Q: What does GGA-PBEsol give for a (10$\bar{1}$0)-oriented film of metallic silver (Ag) (about 7 Å thick, with Al for the outermost Ag)?
A: The mean nearest-neighbor separation is 2.717 Å, the distance between the outermost atomic planes is 5.214 Å and the shortest interatomic distance between a substituted site and the remainder of the film is 2.665 Å.